Computed values

r2SCAN meta-GGA predicts that a neutral sulfur-on-lead antisite defect (S_{Pb}) (next to 6 Se) in triclinic Pb6SSe4Te in #1 (calculated in a cell of 36 atoms) has an average nearest-neighbor outward relaxation at the defect site of 0.057 Å and a maximum host-atom displacement Δr_max of 0.282 Å.

r2SCAN meta-GGA gives a neutral selenium-on-lead antisite defect (Se_{Pb}) (site 2 of 5) in monoclinic Pb5Sn3SSe7 in #6 (calculated in a cell of 32 atoms) an average nearest-neighbor outward relaxation at the defect site of 0.030 Å and a maximum host-atom displacement Δr_max of 0.574 Å.

r2SCAN meta-GGA gives a neutral indium-on-phosphorus antisite defect (In_{P}) (site 3 of 7) in rhombohedral InGa4Al2P7 in #160 (calculated in a cell of 42 atoms) an average nearest-neighbor outward relaxation at the defect site of 0.212 Å and a maximum host-atom displacement Δr_max of 0.227 Å.

r2SCAN meta-GGA predicts that the neutral antimony vacancy (V_{Sb}) (next to 1 Ga and 3 In) in orthorhombic In3GaSb4 in #25 (calculated in a cell of 32 atoms) has an average nearest-neighbor outward relaxation at the defect site of -0.301 Å and a maximum host-atom displacement Δr_max of 0.673 Å.

r2SCAN meta-GGA predicts that the neutral titanium vacancy (V_{Ti}) in tetragonal HfTi4N4 in #87 (calculated in a cell of 36 atoms) has an average nearest-neighbor outward relaxation at the defect site of 0.067 Å and a maximum host-atom displacement Δr_max of 0.110 Å.

DFT (PBEsol) gives a neutral aluminum-on-gallium antisite defect (Al_{Ga}) in monoclinic InGa2AlAs4 in #12 (calculated in a cell of 32 atoms) an average nearest-neighbor outward relaxation at the defect site of -0.034 Å and a maximum host-atom displacement Δr_max of 0.043 Å.

r2SCAN meta-GGA gives a neutral Pd-on-Zn antisite (4-fold site) in Sr2Pd2Zn3 in C2/m (28-atom cell) an average nearest-neighbor outward relaxation at the defect site of 0.143 Å and a maximum host-atom displacement Δr_max of 0.144 Å.

r2SCAN meta-GGA predicts that the neutral selenium vacancy (V_{Se}) (4-fold site) in monoclinic RbKSe5 in #8 (calculated in a cell of 28 atoms) has an average nearest-neighbor outward relaxation at the defect site of 0.238 Å and a maximum host-atom displacement Δr_max of 1.683 Å.

r2SCAN meta-GGA gives the neutral platinum vacancy (V_{Pt}) (4-fold site) in tetragonal La2Pt3NiSi4 in #115 (calculated in a cell of 30 atoms) an average nearest-neighbor outward relaxation at the defect site of 0.010 Å and a maximum host-atom displacement Δr_max of 0.132 Å.

r²SCAN+D3(BJ) gives a neutral gallium-on-selenium antisite defect (Ga_{Se}) (site 2 of 3) in monoclinic Ga2SeS in #8 (calculated in a cell of 36 atoms) an average nearest-neighbor outward relaxation at the defect site of 0.091 Å and a maximum host-atom displacement Δr_max of 0.199 Å.

r2SCAN meta-GGA gives the neutral nitrogen vacancy (V_{N}) in monoclinic Zr4InN in #10 (calculated in a cell of 24 atoms) an average nearest-neighbor outward relaxation at the defect site of 0.038 Å and a maximum host-atom displacement Δr_max of 0.073 Å.

r2SCAN meta-GGA gives a neutral Hf vacancy (site 4 of 5) in Hf12ZrAl3 in P4/mmm (32-atom cell) an average nearest-neighbor outward relaxation at the defect site of -0.014 Å and a maximum host-atom displacement Δr_max of 0.101 Å.

r2SCAN meta-GGA gives the neutral gold vacancy (V_{Au}) in monoclinic BaScAuS3 in #11 (calculated in a cell of 48 atoms) an average nearest-neighbor outward relaxation at the defect site of 0.053 Å and a maximum host-atom displacement Δr_max of 1.083 Å.

r2SCAN meta-GGA predicts that a neutral titanium-on-palladium antisite defect (Ti_{Pd}) (5-fold site) in tetragonal Sr2TiPd3As4 in #115 (calculated in a cell of 40 atoms) has an average nearest-neighbor outward relaxation at the defect site of 0.022 Å and a maximum host-atom displacement Δr_max of 0.112 Å.

r2SCAN meta-GGA predicts that a neutral Sr-on-Zr antisite in Sr2ZrAlO6 in Fm-3m (40-atom cell) has an average nearest-neighbor outward relaxation at the defect site of 0.162 Å and a maximum host-atom displacement Δr_max of 0.587 Å.

r2SCAN meta-GGA predicts that a neutral titanium-on-silicon antisite defect (Ti_{Si}) (site 3 of 3) in monoclinic Ti4Si3Ge in #10 (calculated in a cell of 32 atoms) has an average nearest-neighbor outward relaxation at the defect site of -0.017 Å and a maximum host-atom displacement Δr_max of 0.184 Å.